PBEsol run on V6NiSi (space group P-4m2), 2 + 2 superlattice finished: volume = 12 Å³ per atom
PBE+D3(BJ) run on titanium disulfide, freestanding sheet, two layers, turned 180°, S over S finished: work function Φ = 5.8 eV
SevenNet-0 (machine-learned potential) run on RbLaHf2O6 (space group Amm2) finished: frequency of the highest optical mode at Γ in the computed cell = 738.0 cm-1
RPBE run on ZrTaGe2Si2 (space group C2), 1 + 1 superlattice finished: computed electronic band gap = 0.0 eV
r2SCAN run on monoclinic AlGa2BP4 (space group Pm, monoclinic) finished: hole effective mass mh* harmonically averaged over directions = 0.320 m0
PBE run on TaWMo4 (space group Cmme), 2 + 2 superlattice finished: electronic DOS in a window of about ±0.4 eV centered on the Fermi energy = 0.556 states/eV per atom
PBEsol run on tetragonal Ag3Li (space group I4/mmm, tetragonal) finished: volume = 16 Å³ per atom
PBE run on HfSnO4 (space group P21/c) finished: hole effective mass mh* harmonically averaged over directions = 1.775 m0
PBE run on tetragonal ZnAuY (space group I4mm, tetragonal) (remark: doubtful: it includes the strain energy of another functional's geometry) finished: heat of formation = -0.5 eV per atom
r²SCAN+rVV10 run on 1T-HfSe2 (space group P-3m1) finished: volume = 25 Å³ per atom
r2SCAN run on NaLiTaNbO6 (space group R3), 2 + 2 superlattice finished: mass density = 5.871 g/cm³, mean nearest-neighbor separation = 1.967 Å, lattice constant a = 5.328 Å, unit cell dimension c = 27.60 Å, Li–neighbour distance averaged over the 6 closest atoms = 2.227 Å, Na–neighbour distance averaged over the 6 closest atoms = 2.369 Å
PBE run on trigonal Ni3Co3N2 (space group P321, trigonal), 1 + 1 superlattice finished: magnetic moment per atom = 0.3 μB per atom
PBEsol run on hexagonal Zr4C2SeS (space group P-6m2, hexagonal), 1 + 1 superlattice finished: volume = 15 Å³ per atom
Stillinger-Weber (force field) run on trigonal Zn2Cd2Se2TeS (space group P3m1, trigonal), 1 + 1 superlattice finished: arithmetic mean of the Voigt and Reuss shear moduli = 32.47 GPa, Young's modulus (Voigt–Reuss–Hill average) = 83.88 GPa, C11 = 117.1 GPa, C12 = 49.90 GPa, C13 = 39.75 GPa, C33 = 112.2 GPa
PBEsol run on L10 PdNi (space group P4/mmm, tetragonal), 1 + 1 superlattice finished: electronic DOS in a window of about ±0.4 eV centered on the Fermi energy = 1.495 states/eV per atom, spin polarization near EF = -60.05 %, maximum local spin moment = 0.806 μ_B
PBEsol run on tetragonal NbTaV2O8 (space group P-4m2, tetragonal), 1 + 1 superlattice finished: heat of formation = -2.6 eV per atom